{"formula": "TmAgW2O8", "sg": "P2/c", "xc": "r²SCAN", "remark": "4f moments left out", "net magnetization [μB per atom]": 0.00}
{"formula": "ScGeSe3", "sg": "Cmc21", "xc": "r²SCAN+rVV10", "volume per atom [Å3/atom]": 23.9}
{"formula": "Cu2HgSiTe4", "sg": "I-4", "xc": "r²SCAN+rVV10", "ρ_calc [g cm⁻³]": 6.51, "formation energy with respect to competing phases [meV atom⁻¹]": 19, "cohesive energy Ec [eV per atom]": 3.09, "measured": "Cu2HgSiTe4 (tetragonal, I-42m): density 6.5416 g/cm³ (calculated from X-ray cell)"}
{"formula": "Al1 As1 Ga1 P1", "sg": "No. 160", "xc": "the study of doping limits (r²SCAN+rVV10, against HSE06's band edges)", "n-type Fermi-level pinning position below the conduction band edge [eV]": -0.209, "p-type pinning energy relative to the VBM [eV]": -0.41}
{"formula": "NaGaO2", "sg": "Pna21", "xc": "r²SCAN", "ρ_calc [g cm⁻³]": 3.95, "formation energy with respect to competing phases [meV atom⁻¹]": -118, "cohesive energy Ec [eV per atom]": 4.46, "measured": "density 3.91 g/cm³ (β-NaFeO2 type)"}
{"formula": "Cr1 Cu16 S32 Sn8 Zn7", "sg": "No. 5", "xc": "r²SCAN", "volume per atom [Å3/atom]": 19.9}
{"formula": "AgZn2InTe4", "sg": "Pm", "xc": "r²SCAN+rVV10", "net magnetization [μB per atom]": 0.00}
{"formula": "Cs1 Na1 S3", "sg": "No. 36", "xc": "HSE06", "theoretical Eg^dir [eV]": 2.58, "theoretical Eg (with SOC) [eV]": 2.55, "ρ_calc [g cm⁻³]": 2.87, "formation energy with respect to competing phases [meV atom⁻¹]": 28}
{"formula": "O8 Tc2 Zn1", "sg": "No. 164", "xc": "G0W0 with spin-orbit coupling", "theoretical Eg [eV]": 5.79}
{"formula": "Nb1 O32 Zr15", "sg": "No. 1", "xc": "r²SCAN", "modulus of rigidity (G) [GPa]": 91, "elastic modulus [GPa]": 237}
{"formula": "Ga1 Pt3 Y4(2 0 1) surface", "sg": "No. 6", "xc": "r²SCAN", "specific surface energy [J m-2]": 1.29}
{"formula": "Al5 La3 O12", "sg": "No. 230", "case": "gap: HSE06, wavelength: 589, thickness: 500", "xc": "r²SCAN", "theoretical Kane energy parameter of the lowest vertical band-to-band transition [eV]": 0.00}
{"formula": "Cd(C4H4N2)(SCN)2", "sg": "P21/m", "case": "(001) surface", "xc": "r²SCAN+rVV10", "electron affinity (semilocal DFT) [eV]": 2.93, "semilocal ionization energy [eV]": 5.70}
{"formula": "Ir1 La1 O4", "sg": "No. 14", "xc": "r²SCANh", "theoretical Eg^dir [eV]": 1.08, "ρ_calc [g cm⁻³]": 8.29, "formation energy with respect to competing phases [meV atom⁻¹]": 40}
{"formula": "N2 O3 Zr3", "sg": "No. 63", "xc": "HSE06", "minimum vertical separation between the two lowest conduction bands near the CBM (HSE06, up to 5 eV) [eV]": 0.00}
{"formula": "Gd4Co3Ga16", "sg": "P4/mmm", "case": "(001) surface", "xc": "PET-MAD, on structures that it relaxed and DFT didn't", "remark": "on the CoGa4 side of (001), next to Co", "H2 dissociation final-state energy EFS (adjacent fragments, ML potential energies and geometries) [eV]": -0.59}